Calculated properties

| Crystal | System | Method | Remark | Zero-point vibrational contribution to the energy of reaction [eV] |
|---|---|---|---|---|
| otherwise clean Si(001)-2×1, strained by +1.5% in its plane | reaction SiH2* → SiH* + H* (decomposition of an adsorbed fragment; the group's H moves to a surface Si atom that is two bonds from its site) bridging the two atoms of one dimer (Si and Si), 2.44 nm² cell | r2SCAN+rVV10 | the path was followed in a higher electronic state | -0.02 |
| Si(001)-(2×1), otherwise clean, 1 subsurface Ge atom under the site | reaction SiH3* → SiH2* + H* (decomposition of an adsorbed fragment; the group's H moves to a surface Si atom that is three or more bonds from its site, and its Si atom bonds to a surface Si atom that is bonded to its site) at the two atoms of one dimer (Si-SiH3 and Si-H), periodic surface cell, 2.36 nm² | r2SCAN+rVV10 | a bare dimer is flat rather than buckled in some state; other bonds change too; the product isn't quite the equation's | -0.01 |